- w-aluminum nitride, Sb incorporated on the N sublattice (SbN), net magnetization 2 μB (q = +2), 1 μB (q = +1): HSE06 (remark: the spin is unsure; such values missed their lab check) E(q = +2, Req of q = +1) − E(q = +2, Req of q = +2) 0.63 eV, HR factor, q = +2, starting at the q = +1 geometry 11, ħω_eff, charge state q = +2, along the +2/+1 configuration coordinate 46 meV, E(q = +1, Req of q = +2) − E(q = +1, Req of q = +1) 0.68 eV, HR factor, q = +1, starting at the q = +2 geometry 12, ħω_eff, charge state q = +1, along the +2/+1 configuration coordinate 48 meV
- beta-silicon nitride, C-Al pair (CSi–AlSi), μ_tot(q = 0) = 1 μB, μ_tot(q = -1) = 0 μB, q = 0 in a metastable atomic configuration: HISS (remark: such values missed their lab check) E(q = 0, Req of q = -1) − E(q = 0, Req of q = 0) 0.94 eV, HR factor, q = 0, starting at the q = -1 geometry 13, ħω_eff, charge state q = 0, along the 0/-1 configuration coordinate 65 meV, E(q = -1, Req of q = 0) − E(q = -1, Req of q = -1) 1.06 eV, HR factor, q = -1, starting at the q = 0 geometry 13, ħω_eff, charge state q = -1, along the 0/-1 configuration coordinate 75 meV
- tetragonal dititanium nitride (Ti2N) (No. 136), Br at an interstitial site (Br_i), most stable position, Br coordination: 8 Ti + 4 N: r²SCAN lowest of the three local vibrational mode energies of Br (host atoms fixed) 18 meV, second-lowest of the three local vibrational mode energies of Br (host atoms fixed) 36 meV, ħω_max of the three Br modes (fixed host) 36 meV
- wurtzite (B4) ZnO with a bare (10-10) surface, C atom (in C9H21O3Ti; bonded to 3 H and C; C-C 1.51 Å; one of 4 alike) of the adsorbed product of the step Ti(OiPr)4 → Ti(OiPr)3* + OiPr*, adsorption density 0.75 nm⁻²: r2SCAN ΔSCF on r2SCAN+rVV10 geometries (remark: its lab check passed, but had no case like this; the product may have lower forms) binding energy Eb of the carbon 1s level with respect to the vacuum level of the surface without adsorbates (calibrated to one measured line) 289.97 eV
- Si(OSiH3)3-H + H2SO5 reaction in water oxidizing the Si-H bond (cluster model of silicon's native oxide), extra explicit H2O: 3, etchant: 1 M and preassociated, oxidation: multistep: LC-ωPBE-D3(BJ)/SMD//B3LYP-D4 (remark: this method missed its lab check) reactant-complex free energy at 25 °C, referenced to the free reactants 31.0 kJ mol⁻¹, ΔGIM relative to the sum of the isolated reactants (adduct intermediate, T = 25 °C) 79.4 kJ mol⁻¹, ΔG of TS2 relative to the separated reactants (H–O formation, Si–H and O–O cleavage, 2 H transfers, 25 °C) 135.7 kJ mol⁻¹, ΔG(separated reactants → product complex) at 25 °C -442.9 kJ mol⁻¹
- amorphous mixed oxide of indium, gallium and zinc in the atomic proportions 3:1:1, O atom (neighbours Ga at 1.91 Å (which has 4 O), In at 2.08 Å (4 O), In at 2.22 Å (5 O), In at 2.38 Å (6 O); 2.84 Å from the defect) at an O vacancy holding one H (charge +1; as H on metal; the missing O was bonded to 4 In; nearest metals In at 2.1 Å, In at 2.2 Å, In at 2.6 Å, In at 2.6 Å and In at 3.7 Å): LAK on r2SCAN geometries (remark: such values missed their lab check; a learned potential made the glass) NQCC C_Q for ¹⁷O -2.57 MHz, asymmetry parameter of the nuclear quadrupole interaction 0.64
- Gd substituting for Zr at the 180° domain wall on (100) in ferroelectric orthorhombic (Pca2_1) ZrO2, tetragonal order parameter of equal sign on both sides, polar layers in registry, charge q = -1, defect at (0, 0, 0) referred to the nonpolar parent cell, 51 Å² of wall per defect, wall moves by O shifting within its tetrahedral cation cage: HSE06 on r2SCAN+rVV10 geometries (remark: not checked against measurements; the fixed cell favours places midway through a step; depends on the cell's width; uncorrected for its images' field, which can attract the wall) Ea for the wall step through the defect, easier direction 0.000 eV, barrier to the wall stepping through the defect in the less favorable direction 0.001 eV, overall DW propagation barrier across the defect site (easier direction) 0.299 eV, overall energy barrier for the domain wall to pass the defect, harder direction 0.301 eV
- Zn-doped AlP (F-43m, 6.25% of Al sites substituted, 1.5×10²¹ cm⁻³), periodic arrangement of neutral dopant atoms, cell size and shape as in the undoped r2SCAN bulk: r²SCAN (remark: not checked against measurements) average relative change in lattice parameter for an unconstrained cell -0.038 %, lattice strain Δa/a0 normalised by the number of dopant atoms per unit volume -0.25 Å³, calculated shift in band-gap energy when only the dopants' lattice strain is included -0.002 eV
- free-standing (001) slab of polar orthorhombic (Pca21) Hf0.5Zr0.5O2 with 8 cation layers, polar axis: c, ordering: alternate Hf and Zr planes, cell area: 26 Å², adsorbed per face: 2 H2O/cell, positive-to-negative face transfer: 1 H⁺/cell: r2SCAN+rVV10 (remark: not checked against measurements; rough, as the bare film leaves this phase) change in total energy per cell when the adsorbate-free film takes up H2O (negative if stabilizing) -6.541 eV
- P on Si's site near the interface of SiO2 on Si0.75Ge0.25(001) strained to Si, 3.5 Å from interface 1 on the Si0.75Ge0.25 side: HSE06 (remark: one site in one model; shallow levels aren't counted) stable charge state q for EF anywhere in the Si0.75Ge0.25 band gap 1 e
- Pb-doped β-Ga2O3 (C2/m, 1.67% of Ga sites substituted, 6.3×10²⁰ cm⁻³), uncharged dopants in a regular array, each next to 6 oxygen atoms, r2SCAN lattice as before doping, mirror-only site symmetry, SOC ignored: TASK on r2SCAN geometries (remark: not checked against measurements; another form is close in energy, and other methods may prefer it; one dopant per cell can't show mixed charge states) number of mobile carriers per dopant in the bands of the host 0.00
- the gas-phase reaction Hf(CH3O)(MeCp)2(CH3) + HOSiH2OSiH2OH → Hf(OSiH2OSiH2OH)(MeCp)2(CH3) + CH3OH, path: proton relay through the neighboring OH; second reactant: a molecular model of a pair of neighbouring silanols; surface modeled: silica: transition-state theory with Eckart tunneling on ωB97M-V//ωB97X-D3(BJ) (remark: not checked against measurements; the direct proton transfer may be lower; overstated, as the saddle lies below the reactants) log₁₀ of the rate coefficient in cm³ molecule⁻¹ s⁻¹ at 100 °C in the high-pressure limit -18.4, log₁₀ of the rate coefficient in cm³ molecule⁻¹ s⁻¹ at 200 °C in the high-pressure limit -18.5, log₁₀ of the rate coefficient in cm³ molecule⁻¹ s⁻¹ at 300 °C in the high-pressure limit -18.5, log₁₀ of the rate coefficient in cm³ molecule⁻¹ s⁻¹ at 400 °C in the high-pressure limit -18.5